Computed values

Compound; Space group; System; Method; Calculated E_g [eV]
In₃Al₃NP₅; P3m1; at p = 1.5 GPa; AM05; 0.0
Cs₂Sn₂PSb; P3m1; -; HSE12; 0.8
Zn2Cd4SeTe5; P3m1; +1.5% biaxial strain in the (0001) plane; r2SCAN50; 3.6
InGa₂Al₃Sb₆; P3m1; (112̄0) plane strained biaxially by +2%, remaining dimensions unchanged; HSE06; 0.5